Simulation summary

Crystal & Symmetry & System & Functional & Remark & Result \\
\hline
RbAgF$_3$ & I4/mcm, no. 140 & structure optimized with r2SCAN & LAK + Boltzmann transport with a constant relaxation time & the same calculation in r2SCAN missed its lab check on Hall coefficients for a constant mean free path; the mean Hall coefficient's sign depends on the scattering that is assumed & ordinary weak-field Hall coefficient at 295 K (negative if electron-like) (field along a) 1.64 ×10⁻¹⁰ m³/C; ordinary weak-field Hall coefficient at 295 K (negative if electron-like) (field along c) 8.16 ×10⁻¹⁰ m³/C; ordinary weak-field Hall coefficient at 295 K (negative if electron-like) (averaged over directions) 3.81 ×10⁻¹⁰ m³/C \\
zirconium monobromide & R-3m, no. 166 & structure optimized with r2SCAN & r2SCAN + Boltzmann transport with a constant mean free path & this method missed its lab check; without dispersion, so weakly bound layers or chains may lie too far apart; its Fermi surface is small, so slight doping could change this greatly; it has a gap, or nearly one, in some functional, so may be no metal; the mean Hall coefficient's sign depends on the scattering that is assumed; so anisotropic that a polycrystal's value can lie far from the mean; numerically unsure, as it hardly conducts in one direction & ordinary weak-field Hall coefficient at 295 K (negative if electron-like) (field along a) -256 ×10⁻¹⁰ m³/C; ordinary weak-field Hall coefficient at 295 K (negative if electron-like) (field along c) 237 ×10⁻¹⁰ m³/C; ordinary weak-field Hall coefficient at 295 K (negative if electron-like) (averaged over directions) -92.0 ×10⁻¹⁰ m³/C \\
Ta$_2$PdSe$_6$ & C2/m, no. 12 & crystal structure from r²SCAN, cell edges b, c, a in order of increasing length & r2SCAN + spin-orbit coupling + Boltzmann transport with a constant mean free path & the same calculation in r2SCAN missed its lab check; without dispersion, so weakly bound layers or chains may lie too far apart; the mean Hall coefficient's sign depends on the scattering that is assumed; so anisotropic that a polycrystal's value can lie far from the mean; numerically unsure, as it hardly conducts in one direction & ordinary weak-field Hall coefficient at 295 K (negative if electron-like) (averaged over directions) 2.52 ×10⁻¹⁰ m³/C \\
rocksalt yttrium monosulfide & - & structure optimized with r2SCAN & PBEsol + Boltzmann transport with a constant mean free path & the same calculation in r2SCAN missed its lab check & ordinary weak-field Hall coefficient at 295 K (negative if electron-like) -2.09 ×10⁻¹⁰ m³/C \\
HfRe$_2$ & P6$_3$/mmc, no. 194 & structure optimized with r2SCAN & r2SCAN + Boltzmann transport with a constant relaxation time & this method missed its lab check on Hall coefficients for a constant mean free path & ordinary weak-field Hall coefficient at 295 K (negative if electron-like) (field along a) -1.36 ×10⁻¹⁰ m³/C; ordinary weak-field Hall coefficient at 295 K (negative if electron-like) (field along c) 4.83 ×10⁻¹⁰ m³/C; ordinary weak-field Hall coefficient at 295 K (negative if electron-like) (averaged over directions) 0.706 ×10⁻¹⁰ m³/C \\
LuAg$_2$ & I4/mmm, no. 139 & structure optimized with r2SCAN & HSE06 + Boltzmann transport with a constant relaxation time & the same calculation in r2SCAN missed its lab check on Hall coefficients for a constant mean free path & ordinary weak-field Hall coefficient at 295 K (negative if electron-like) (field along a) -3.72 ×10⁻¹⁰ m³/C; ordinary weak-field Hall coefficient at 295 K (negative if electron-like) (field along c) 0.704 ×10⁻¹⁰ m³/C; ordinary weak-field Hall coefficient at 295 K (negative if electron-like) (averaged over directions) -2.25 ×10⁻¹⁰ m³/C \\
LaRhIn$_5$ & P4/mmm, no. 123 & structure optimized with r2SCAN & PBEsol + Boltzmann transport with a constant mean free path & the same calculation in r2SCAN missed its lab check & ordinary weak-field Hall coefficient at 295 K (negative if electron-like) (field along a) 1.04 ×10⁻¹⁰ m³/C; ordinary weak-field Hall coefficient at 295 K (negative if electron-like) (field along c) -4.64 ×10⁻¹⁰ m³/C; ordinary weak-field Hall coefficient at 295 K (negative if electron-like) (averaged over directions) -0.851 ×10⁻¹⁰ m³/C \\
Cu$_7$Cd$_4$As & Pnnm, no. 58 & r2SCAN-optimized geometry with lattice parameters c < a < b & LAK + Boltzmann transport with a constant relaxation time & the same calculation in r2SCAN missed its lab check on Hall coefficients for a constant mean free path; a component's sign depends on the scattering that is assumed & ordinary weak-field Hall coefficient at 295 K (negative if electron-like) (field along a) -0.436 ×10⁻¹⁰ m³/C; ordinary weak-field Hall coefficient at 295 K (negative if electron-like) (field along b) 0.439 ×10⁻¹⁰ m³/C; ordinary weak-field Hall coefficient at 295 K (negative if electron-like) (field along c) -0.615 ×10⁻¹⁰ m³/C; ordinary weak-field Hall coefficient at 295 K (negative if electron-like) (averaged over directions) -0.204 ×10⁻¹⁰ m³/C \\
LuPdSn & P-62m, no. 189 & structure optimized with r2SCAN & LAK + Boltzmann transport with a constant mean free path & the same calculation in r2SCAN missed its lab check; so anisotropic that a polycrystal's value can lie far from the mean & ordinary weak-field Hall coefficient at 295 K (negative if electron-like) (field along a) 1.33 ×10⁻¹⁰ m³/C; ordinary weak-field Hall coefficient at 295 K (negative if electron-like) (field along c) 25.0 ×10⁻¹⁰ m³/C; ordinary weak-field Hall coefficient at 295 K (negative if electron-like) (averaged over directions) 9.21 ×10⁻¹⁰ m³/C \\
ordered Mg$_{0.5}$Cd$_{0.5}$Ag & Fm-3m, no. 225 & - & RPBE + Boltzmann transport with electron-phonon scattering & the same calculation in r2SCAN missed its lab check on Hall coefficients for a constant mean free path & ordinary weak-field Hall coefficient at 295 K (negative if electron-like) 0.278 ×10⁻¹⁰ m³/C; phonon-limited Hall mobility at 295 K 5.2 cm²/(V s) \\
HgPt2Se3 & P-3m1 & r2SCAN structure & PBEsol + Boltzmann transport with a constant relaxation time & the same calculation in r2SCAN missed its lab check on Hall coefficients for a constant mean free path & ordinary weak-field Hall coefficient at 295 K (negative if electron-like) (field along a) -92.1 ×10⁻¹⁰ m³/C; ordinary weak-field Hall coefficient at 295 K (negative if electron-like) (field along c) -69.6 ×10⁻¹⁰ m³/C; ordinary weak-field Hall coefficient at 295 K (negative if electron-like) (averaged over directions) -84.6 ×10⁻¹⁰ m³/C \\
CaZn$_2$ & P6$_3$/mmc, no. 194 & structure optimized with r2SCAN & PBEsol + Boltzmann transport with a constant mean free path & the same calculation in r2SCAN missed its lab check & ordinary weak-field Hall coefficient at 295 K (negative if electron-like) (field along a) 3.02 ×10⁻¹⁰ m³/C; ordinary weak-field Hall coefficient at 295 K (negative if electron-like) (field along c) 0.851 ×10⁻¹⁰ m³/C; ordinary weak-field Hall coefficient at 295 K (negative if electron-like) (averaged over directions) 2.30 ×10⁻¹⁰ m³/C \\
La$_5$Cu$_4$P$_4$O$_4$Cl$_2$ & I4/mmm, no. 139 & structure optimized with r2SCAN & HSE06 + Boltzmann transport with a constant relaxation time & the same calculation in r2SCAN missed its lab check on Hall coefficients for a constant mean free path; a component's sign depends on the scattering that is assumed; may not be converged; so anisotropic that a polycrystal's value can lie far from the mean; numerically unsure, as it hardly conducts in one direction & ordinary weak-field Hall coefficient at 295 K (negative if electron-like) (field along a) 36.5 ×10⁻¹⁰ m³/C; ordinary weak-field Hall coefficient at 295 K (negative if electron-like) (field along c) -3.00 ×10⁻¹⁰ m³/C; ordinary weak-field Hall coefficient at 295 K (negative if electron-like) (averaged over directions) 23.3 ×10⁻¹⁰ m³/C \\
Pd$_2$As & Cmc2$_1$, no. 36 & relaxed using the r2SCAN functional, a the shortest axis and b the longest & r2SCAN + Boltzmann transport with a constant relaxation time & this method missed its lab check on Hall coefficients for a constant mean free path & ordinary weak-field Hall coefficient at 295 K (negative if electron-like) (field along a) -12.1 ×10⁻¹⁰ m³/C; ordinary weak-field Hall coefficient at 295 K (negative if electron-like) (field along b) 1.41 ×10⁻¹⁰ m³/C; ordinary weak-field Hall coefficient at 295 K (negative if electron-like) (field along c) 1.79 ×10⁻¹⁰ m³/C; ordinary weak-field Hall coefficient at 295 K (negative if electron-like) (averaged over directions) -2.96 ×10⁻¹⁰ m³/C \\
Cs$_5$Hg$_{19}$ & I4/m, no. 87 & structure optimized with r2SCAN & r2SCAN + spin-orbit coupling + Boltzmann transport with a constant mean free path & the same calculation in r2SCAN missed its lab check & ordinary weak-field Hall coefficient at 295 K (negative if electron-like) (field along a) -35.5 ×10⁻¹⁰ m³/C; ordinary weak-field Hall coefficient at 295 K (negative if electron-like) (field along c) -17.9 ×10⁻¹⁰ m³/C; ordinary weak-field Hall coefficient at 295 K (negative if electron-like) (averaged over directions) -29.6 ×10⁻¹⁰ m³/C \\
LaIrIn$_2$ & Cmcm, no. 63 & relaxed using the r2SCAN functional, a the shortest axis and b the longest & LAK + Boltzmann transport with a constant mean free path & the same calculation in r2SCAN missed its lab check; the mean Hall coefficient's sign depends on the scattering that is assumed & ordinary weak-field Hall coefficient at 295 K (negative if electron-like) (field along a) -5.76 ×10⁻¹⁰ m³/C; ordinary weak-field Hall coefficient at 295 K (negative if electron-like) (field along b) 0.970 ×10⁻¹⁰ m³/C; ordinary weak-field Hall coefficient at 295 K (negative if electron-like) (field along c) -2.11 ×10⁻¹⁰ m³/C; ordinary weak-field Hall coefficient at 295 K (negative if electron-like) (averaged over directions) -2.30 ×10⁻¹⁰ m³/C \\
CaNiIn2 & Cmcm & r2SCAN structure, axes a < c < b & r2SCAN + Boltzmann transport with a constant mean free path & this method missed its lab check; a component's sign depends on the scattering that is assumed; the bands' parts of the mean Hall coefficient nearly cancel, so unequal scattering could change even its sign & ordinary weak-field Hall coefficient at 295 K (negative if electron-like) (field along a) -0.269 ×10⁻¹⁰ m³/C; ordinary weak-field Hall coefficient at 295 K (negative if electron-like) (field along b) 3.52 ×10⁻¹⁰ m³/C; ordinary weak-field Hall coefficient at 295 K (negative if electron-like) (field along c) -1.60 ×10⁻¹⁰ m³/C; ordinary weak-field Hall coefficient at 295 K (negative if electron-like) (averaged over directions) 0.552 ×10⁻¹⁰ m³/C \\
hafnium silicon telluride & P4/nmm, no. 129 & structure optimized with r2SCAN & r2SCAN + Boltzmann transport with a constant mean free path & this method missed its lab check; without dispersion, so weakly bound layers or chains may lie too far apart; so anisotropic that a polycrystal's value can lie far from the mean & ordinary weak-field Hall coefficient at 295 K (negative if electron-like) (field along a) -9.60 ×10⁻¹⁰ m³/C; ordinary weak-field Hall coefficient at 295 K (negative if electron-like) (field along c) 0.568 ×10⁻¹⁰ m³/C; ordinary weak-field Hall coefficient at 295 K (negative if electron-like) (averaged over directions) -6.21 ×10⁻¹⁰ m³/C \\
NbAu$_2$ & P6/mmm, no. 191 & structure optimized with r2SCAN & HSE06 + Boltzmann transport with a constant relaxation time & the same calculation in r2SCAN missed its lab check on Hall coefficients for a constant mean free path; the lattice has imaginary phonons at 295 K in one or more functionals; a component's sign depends on the scattering that is assumed; so anisotropic that a polycrystal's value can lie far from the mean & ordinary weak-field Hall coefficient at 295 K (negative if electron-like) (field along a) 1.15 ×10⁻¹⁰ m³/C; ordinary weak-field Hall coefficient at 295 K (negative if electron-like) (field along c) 25.4 ×10⁻¹⁰ m³/C; ordinary weak-field Hall coefficient at 295 K (negative if electron-like) (averaged over directions) 9.23 ×10⁻¹⁰ m³/C \\
MnP-type molybdenum monoarsenide & - & r²SCAN meta-GGA geometry, axes labelled c, a, b from longest to shortest & PBEsol + Boltzmann transport with a constant mean free path & the same calculation in r2SCAN missed its lab check & ordinary weak-field Hall coefficient at 295 K (negative if electron-like) (field along a) -3.10 ×10⁻¹⁰ m³/C; ordinary weak-field Hall coefficient at 295 K (negative if electron-like) (field along b) -5.92 ×10⁻¹⁰ m³/C; ordinary weak-field Hall coefficient at 295 K (negative if electron-like) (field along c) 3.39 ×10⁻¹⁰ m³/C; ordinary weak-field Hall coefficient at 295 K (negative if electron-like) (averaged over directions) -1.88 ×10⁻¹⁰ m³/C \\
TiNiAs & Pnma, no. 62 & r²SCAN meta-GGA geometry, axes labelled c, a, b from longest to shortest & PBEsol + Boltzmann transport with a constant mean free path & the same calculation in r2SCAN missed its lab check; a component's sign depends on the scattering that is assumed & ordinary weak-field Hall coefficient at 295 K (negative if electron-like) (field along a) 2.87 ×10⁻¹⁰ m³/C; ordinary weak-field Hall coefficient at 295 K (negative if electron-like) (field along b) 0.664 ×10⁻¹⁰ m³/C; ordinary weak-field Hall coefficient at 295 K (negative if electron-like) (field along c) -2.15 ×10⁻¹⁰ m³/C; ordinary weak-field Hall coefficient at 295 K (negative if electron-like) (averaged over directions) 0.461 ×10⁻¹⁰ m³/C \\
Ca$_2$Ni$_{12}$As$_7$ & P-6, no. 174 & structure optimized with r2SCAN & HSE06 + Boltzmann transport with a constant mean free path & the same calculation in r2SCAN missed its lab check; the mean Hall coefficient's sign depends on the scattering that is assumed; so anisotropic that a polycrystal's value can lie far from the mean & ordinary weak-field Hall coefficient at 295 K (negative if electron-like) (field along a) 0.040 ×10⁻¹⁰ m³/C; ordinary weak-field Hall coefficient at 295 K (negative if electron-like) (field along c) -3.08 ×10⁻¹⁰ m³/C; ordinary weak-field Hall coefficient at 295 K (negative if electron-like) (averaged over directions) -1.00 ×10⁻¹⁰ m³/C \\
L12 Al$_3$Li & - & structure optimized with r2SCAN & r2SCAN + Boltzmann transport with a constant mean free path & this method missed its lab check; the mean Hall coefficient's sign depends on the scattering that is assumed; the bands' parts of the mean Hall coefficient nearly cancel, so unequal scattering could change even its sign & ordinary weak-field Hall coefficient at 295 K (negative if electron-like) -0.093 ×10⁻¹⁰ m³/C \\
Nb$_2$OsB$_2$ & P4/mnc, no. 128 & structure optimized with r2SCAN & LAK + Boltzmann transport with a constant mean free path & the same calculation in r2SCAN missed its lab check & ordinary weak-field Hall coefficient at 295 K (negative if electron-like) (field along a) 5.35 ×10⁻¹⁰ m³/C; ordinary weak-field Hall coefficient at 295 K (negative if electron-like) (field along c) -7.13 ×10⁻¹⁰ m³/C; ordinary weak-field Hall coefficient at 295 K (negative if electron-like) (averaged over directions) 1.19 ×10⁻¹⁰ m³/C \\
NbNiAs & Pnma, no. 62 & r²SCAN meta-GGA geometry, axes labelled c, a, b from longest to shortest & PBEsol + Boltzmann transport with a constant relaxation time & the same calculation in r2SCAN missed its lab check on Hall coefficients for a constant mean free path & ordinary weak-field Hall coefficient at 295 K (negative if electron-like) (field along a) 13.3 ×10⁻¹⁰ m³/C; ordinary weak-field Hall coefficient at 295 K (negative if electron-like) (field along b) 25.2 ×10⁻¹⁰ m³/C; ordinary weak-field Hall coefficient at 295 K (negative if electron-like) (field along c) -19.5 ×10⁻¹⁰ m³/C; ordinary weak-field Hall coefficient at 295 K (negative if electron-like) (averaged over directions) 6.37 ×10⁻¹⁰ m³/C \\
LaAlSi$_2$ & P-3m1, no. 164 & structure optimized with r2SCAN & LAK + Boltzmann transport with a constant mean free path & the same calculation in r2SCAN missed its lab check; so anisotropic that a polycrystal's value can lie far from the mean & ordinary weak-field Hall coefficient at 295 K (negative if electron-like) (field along a) -14.2 ×10⁻¹⁰ m³/C; ordinary weak-field Hall coefficient at 295 K (negative if electron-like) (field along c) -12.4 ×10⁻¹⁰ m³/C; ordinary weak-field Hall coefficient at 295 K (negative if electron-like) (averaged over directions) -13.6 ×10⁻¹⁰ m³/C \\
MoSi2-type Zr$_2$Pd & - & structure optimized with r2SCAN & PBEsol + Boltzmann transport with a constant mean free path & the same calculation in r2SCAN missed its lab check & ordinary weak-field Hall coefficient at 295 K (negative if electron-like) (field along a) 2.22 ×10⁻¹⁰ m³/C; ordinary weak-field Hall coefficient at 295 K (negative if electron-like) (field along c) -0.579 ×10⁻¹⁰ m³/C; ordinary weak-field Hall coefficient at 295 K (negative if electron-like) (averaged over directions) 1.29 ×10⁻¹⁰ m³/C \\
ZrGa2 & Cmmm & r2SCAN structure, axes a < c < b & LAK + Boltzmann transport with a constant mean free path & the same calculation in r2SCAN missed its lab check; a component's sign depends on the scattering that is assumed & ordinary weak-field Hall coefficient at 295 K (negative if electron-like) (field along a) 1.95 ×10⁻¹⁰ m³/C; ordinary weak-field Hall coefficient at 295 K (negative if electron-like) (field along b) 6.99 ×10⁻¹⁰ m³/C; ordinary weak-field Hall coefficient at 295 K (negative if electron-like) (field along c) 3.85 ×10⁻¹⁰ m³/C; ordinary weak-field Hall coefficient at 295 K (negative if electron-like) (averaged over directions) 4.26 ×10⁻¹⁰ m³/C \\
Nb$_3$B$_4$ & Immm, no. 71 & r2SCAN-optimized geometry with lattice parameters a < b < c & LAK + Boltzmann transport with a constant relaxation time & the same calculation in r2SCAN missed its lab check on Hall coefficients for a constant mean free path & ordinary weak-field Hall coefficient at 295 K (negative if electron-like) (field along a) -3.21 ×10⁻¹⁰ m³/C; ordinary weak-field Hall coefficient at 295 K (negative if electron-like) (field along b) -0.282 ×10⁻¹⁰ m³/C; ordinary weak-field Hall coefficient at 295 K (negative if electron-like) (field along c) -1.38 ×10⁻¹⁰ m³/C; ordinary weak-field Hall coefficient at 295 K (negative if electron-like) (averaged over directions) -1.63 ×10⁻¹⁰ m³/C \\
ScOs$_3$B$_4$ & Cmcm, no. 63 & relaxed using the r2SCAN functional, a the shortest axis and b the longest & r2SCAN + spin-orbit coupling + Boltzmann transport with a constant mean free path & the same calculation in r2SCAN missed its lab check; the mean Hall coefficient's sign depends on the scattering that is assumed; so anisotropic that a polycrystal's value can lie far from the mean; numerically unsure, as it hardly conducts in one direction & ordinary weak-field Hall coefficient at 295 K (negative if electron-like) (field along a) 8.39 ×10⁻¹⁰ m³/C; ordinary weak-field Hall coefficient at 295 K (negative if electron-like) (field along b) 0.597 ×10⁻¹⁰ m³/C; ordinary weak-field Hall coefficient at 295 K (negative if electron-like) (field along c) -2.21 ×10⁻¹⁰ m³/C; ordinary weak-field Hall coefficient at 295 K (negative if electron-like) (averaged over directions) 2.26 ×10⁻¹⁰ m³/C \\
L12 TiRh$_3$ & - & structure optimized with r2SCAN & PBEsol + Boltzmann transport with a constant relaxation time & the same calculation in r2SCAN missed its lab check on Hall coefficients for a constant mean free path & ordinary weak-field Hall coefficient at 295 K (negative if electron-like) 2.00 ×10⁻¹⁰ m³/C \\
hafnium indium carbide MAX phase & P6$_3$/mmc, no. 194 & structure optimized with r2SCAN & r2SCAN + spin-orbit coupling + Boltzmann transport with a constant relaxation time & the same calculation in r2SCAN missed its lab check on Hall coefficients for a constant mean free path; the mean Hall coefficient's sign depends on the scattering that is assumed; so anisotropic that a polycrystal's value can lie far from the mean & ordinary weak-field Hall coefficient at 295 K (negative if electron-like) (field along a) -2.84 ×10⁻¹⁰ m³/C; ordinary weak-field Hall coefficient at 295 K (negative if electron-like) (field along c) 1.85 ×10⁻¹⁰ m³/C; ordinary weak-field Hall coefficient at 295 K (negative if electron-like) (averaged over directions) -1.28 ×10⁻¹⁰ m³/C \\